[HSE06] NiCu (space group Pnma), (100) slab, 10.5 Å film: calculated bandgap = 0.00 eV
[r²SCAN] Ta4IrCo (space group P4/mcc), (101) surface, 9.8 Å film: mean nearest-neighbour distance = 2.528 Å, slab thickness d between the centres of the outermost atoms = 8.309 Å, minimum atomic pair distance r_min = 2.400 Å
[PBEsol] Al2PAs (space group I-42d): volume per atom = 21.6 Å³/atom
[PET-OMat-S (machine-learned potential)] MnB (space group I41/amd), V substituting for Mn, 1 in 16: substitution energy E_sub = -0.43 eV
[MACE-MPA-0+D3(BJ) (machine-learned potential)] Mo3S5Te (space group Cm), sheet, 1 layer: cleavage energy Ecl = 0.50 J/m2
[PBEsol] SbSeO (space group C2), free-standing 2D crystal, 4 layers: hole eff. mass (directional harmonic avg.) = 2.035 m0
[N12] La2AgAu3Sn4 (space group P-4m2), neutral Ag antisite on the Sn site (Ag_Sn) (site 2 of 3), 30-atom cell, from the pure elements (remark: doubtful: it includes the strain energy of another functional's geometry): E_f = 0.56 eV
[HSE06] Y4Ag (space group I4/m), Pb substituting for Ag, 1 in 5: substitution energy E_sub = -0.75 eV
[HISS] CuZn15 (space group P-6m2): average DOS within approximately ±0.4 eV of the Fermi level = 0.139 states/eV per atom
[PET-OMat-S (machine-learned potential)] MgCd3AsSe2I (space group P1): transverse acoustic velocity vT in polycrystalline form = 1.656 km s⁻¹, ΘD (elastic) = 175.0 K
[rVV10] ZrMoS2Te2 (space group P3m1), Nb substituting for Mo, 1 in 4: average DOS within approximately ±0.4 eV of the Fermi level = 0.462 states/eV per atom
[PBEsol+DMFT] CrRh2Co (space group I4/mmm), (100) slab, 5.6 Å film: highest long-lived on-site d-electron moment in the paramagnetic (PM) phase = 4.041 μB, largest instantaneous d-shell magnetic moment = 4.187 μB